Computed values

adsorbed HCOOH on Ir(111) bearing 1.9 preadsorbed 1,1,1,5,5,5-hexafluoroacetylacetonate (hfac) groups per nm², 1.61 nm² cell, hfac: hexafluoroacetylacetonate | rev-vdW-DF2 | net atoms-in-molecules (AIM) charge of the adsorbate 0.06 e | ΔΦ_ads -0.44 eV | upper end of the adsorbate's harmonic vibrational spectrum 3025 cm-1
abstraction reaction SnCl₄ + GeH₃ → SnCl₃ + GeH₃Cl in the gas phase | transition-state theory with Eckart tunneling on ωB97M-V//ωB97X-D3(BJ) | high-pressure-limit log₁₀(reaction efficiency per collision) at 100 °C -5.2 | high-pressure-limit log₁₀(reaction efficiency per collision) at 200 °C -4.7 | high-pressure-limit log₁₀(reaction efficiency per collision) at 300 °C -4.3 | high-pressure-limit log₁₀(reaction efficiency per collision) at 400 °C -4.1